First-principles data

Task: estimate the PBEsol result for MgAgPdZn (No. 47).
Answer: volume 15.3 Å³ per atom

Task: estimate the r2SCAN result for InGaAlB2Sb5 (Cm).
Answer: volume 25.4 Å³ per atom

Task: estimate the PET-OMat-S (machine-learned potential) result for Ru4Al5Ge (No. 65).
Answer: volume 13.9 Å³ per atom

Q: What does PBEsol give for Fe4Co4Pt (No. 44)?
A: The volume is 11.4 Å³ per atom.

Task: estimate the MACE-MPA-0 (machine-learned potential) result for IrCoRhAl4 (No. 38).
Answer: volume 14.4 Å³ per atom

Q: What does r2SCAN give for Sr2AgPdNi2Au6 (C2)?
A: The volume is 19.5 Å³ per atom.

Q: What does PET-OMat-S (machine-learned potential) give for rocksalt CoC?
A: The volume is 8.0 Å³ per atom.

Task: estimate the LDA result for BaMgO2 (P3121).
Answer: volume 16.3 Å³ per atom

Task: estimate the PBEsol result for TiWCu (No. 129).
Answer: volume 14.3 Å³ per atom

Task: estimate the r²SCAN+rVV10 result for BiCoO3 (Pnma).
Answer: volume 10.8 Å³ per atom

Task: estimate the PET-MAD-S 1.6 (machine-learned potential) result for Ta2AsP (No. 8).
Answer: volume 16.5 Å³ per atom

Q: What does PET-OMat-S (machine-learned potential) give for Cd5SSe4 (No. 8)?
A: The volume is 29.1 Å³ per atom.